DFT results

| crystal | space group | functional | remark | result |
|---|---|---|---|---|
| Sc₄Rh₂PtZn | R-3m | DFT-r2SCAN | metallic, and in good metals electrons carry most of the heat | bulk-to-shear modulus ratio 2.53; longitudinal sound velocity 5.06 km/s; transverse elastic wave velocity v_t 2.57 km/s; average speed of sound 2.88 km/s; Debye temperature (Θ_D) 332 K; minimum lattice thermal conductivity κ_min 0.85 W/m·K |
| NaAc₃Mn₂O₉ | P-3m1 | r²SCAN+U | - | valence-band separation E_v1 − E_v2 within the VBM spin channel 0.00 eV |
| ZrCu | Pnma | DFT-r2SCAN | - | real part of the relative permittivity at 633 nm -3.0; imaginary part of the dielectric function at 633 nm 19 |
| TlCuMnSe2 | I-4m2 | DFT-r2SCAN | - | ΔE_f -0.6 eV per atom |